DFT results

Crystal & Symmetry & System & Theory & Electron-phonon resistivity at 300 K [μΩ·cm] & observed \\
\hline
Ir-Cu-Al compound IrCuAl$_{2}$ & P4/mmm, no. 123 & - & DFT (PBEsol) & 11.7 & - \\
VGeSi & P4/nmm, no. 129 & - & DFT (PBEsol) & 12.7 & - \\
fluorite-type CoSi2 & Fm-3m & -2% uniaxial strain along [001] & DFT (PBEsol) & 9.1 & unstrained CoSi2 (Fm-3m): resistivity = 24 μΩ cm \\
bcc Li & - & - & DFT (PBEsol) & 11.1 & resistivity = 8.55 μΩ cm (DC) \\